Computed values

r²SCAN+rVV10 predicts that a surface O atom (bonded to Ti, and to Ti of the adsorbate; accepting an H bond from O; 0.1 Å above the adsorbate-free surface's top heavy atom) beside the adsorbed product of the step O-H* + Ti(NEtMe)4 → O-Ti(NEtMe)3* + HNEtMe on TiO2(001) (anatase, hydroxylated, terminal OH at 4.7 nm⁻²) (adsorbate coverage of 0.78 per nm²) (remark: the real surface's full reconstruction is left out; the product may have lower forms) has a length of the O–Ti bond of 1.78 Å, a bond length between surface O and adsorbate Ti of 1.97 Å and a H-bond distance as acceptor, measured to the H on the donor O of 1.58 Å.